Simulation summary

With LAK on r²SCAN geometries, we obtain for an O atom (bonded to 2 In and 1 Ga; 2.82 Å from the defect) at an O vacancy (charge 0; the missing O was bonded to 2 Ga and 2 Zn; nearest metals Ga at 1.5 Å, Ga at 1.6 Å, Zn at 2.5 Å, Zn at 3.3 Å and Zn at 3.6 Å) in InGaZnO4 in a low-density amorphous state at 5.24 g/cm³ (remark: such values missed their lab check; a learned potential made the glass) an oxygen-17 quadrupolar coupling C_Q of 4.24 MHz.